{"compound": "interstitial H in amorphous In-Ge oxide (In:Ge = 5:1)", "system": "155-atom sample no. 4", "method": "r²SCAN", "remark": "a learned potential made the glass; not checked against measurements", "all-O-site mean energy relative to the global minimum found, q = +1 [eV]": 0.84, "std. dev. of E over all O sites, charge state +1 [eV]": 0.45}